Calculated properties

a mean-field microkinetic model on RPBE//rev-vdW-DF2 (worse than guessing on published processes) gives thermal ALD of Ru on Ru(0001) from Ru(CO)5, then chd (doses: 10 Pa for 2 s then 100 Pa for 10 s, with 5 s purges, chd: 1,3-cyclohexadiene) (remark: this model missed its lab check; the model has no sink for the precursor's carbon, so any that stays limits growth; unlimited, CVD-like growth from an endless supply of gas, with solid C favoured; not yet steady) a net growth per cycle (GPC) of Ru at 200 °C of 61000 atoms/nm².